First-principles data

Compound & Space group & Case & Functional & Remark & Result \\
\hline
MnFe2Ni3 & P4/mmm, no. 123 & -0.5% equibiaxial strain in (001) & MEAM (force field) & - & energy relative to the unstrained cell 0.570 meV/atom; mean in-plane stress, positive in tension -1.619 GPa \\
RuPt2Ni & P4/mmm, no. 123 & [110] axis strained uniaxially by -2.4% & PET-OMAD-S (machine-learned potential) & without LO-TO splitting & highest zone-center phonon 228 cm-1 \\
Cs2SBr3I3 & R3m, no. 160 & - & PBEsol & - & volume 36.4 Å³/atom \\
LaLuAl2O6 & I-42m & +3% biaxial strain in the (001) plane, other dimensions held & PBEsol & doubtful & hole mass (harmonic mean over directions) 1.220 m_e \\